Simulation summary

tetragonal AlO6Sr2V (P4/mmm) / PET-OMat-S (machine-learned potential) / bulk modulus 160 GPa
KNa3Mn4F12 (Pm) / r2SCAN meta-GGA / magnetic moment 0.00 μB per atom
hexagonal Re2Si (P6_3/mmc) / MACE-MPA-0 (machine-learned potential) / formation energy 0.13 eV per atom
rock-salt TiN (Fm-3m), at 12 GPa / revPBE / density of states within about 0.2 eV of the Fermi level 0.410 states/eV per atom / mean Fermi velocity 7.216 10⁵ m/s / Drude plasma energy (mean over directions) 7.841 eV / resistivity times mean free path, ρλ (mean over directions) 5.942 10⁻¹⁶ Ω m²; vs observed: TiN (Fm-3m) at ambient pressure: plasma energy = 7 eV
monoclinic C2NbTa (C2/m), +1.6% uniaxial strain along [001] / r2SCAN meta-GGA / density of states within about 0.2 eV of the Fermi level 0.334 states/eV per atom / energy relative to the unstrained cell 4.065 meV/atom / uniaxial stress, positive in tension 7.339 GPa
trigonal Al8As3P2Sb3 (P3m1), -1.2% uniaxial strain along [0001] / DFT (PBE) / energy relative to the unstrained cell 1.397 meV/atom / uniaxial stress, positive in tension -1.448 GPa
rhombohedral Pb2SSe (R-3m), +1.5% biaxial strain in the (0001) plane / PET-MAD-S 1.6 (machine-learned potential) / lowest optical phonon at the zone centre (negative if imaginary) 39.46 cm⁻¹
Mn2WO6 (Cmce) / r2SCAN meta-GGA / magnetic moment 0.89 μB per atom
tetragonal CHf4N2 (I4/mmm) / r2SCAN+rVV10 / density of states within about 0.2 eV of the Fermi level 0.434 states/eV per atom
Ni3Al4 (R-3m), +2.25% shear strain between [0001] and [1-100] / MEAM (force field) / energy relative to the unstrained cell 1.348 meV/atom / shear stress 1.407 GPa
monoclinic IrO8RuSr4 (C2/m), -2% biaxial strain in the (010) plane / DFT (PBEsol) / volume 13.2 Å³ per atom
monoclinic LaO6Sc2Y (Cm), +1.5% uniaxial strain along [100] / r2SCAN meta-GGA / hole mass (harmonic mean over directions) 2.243 m_e / energy relative to the unstrained cell 0.970 meV/atom / uniaxial stress, positive in tension 1.775 GPa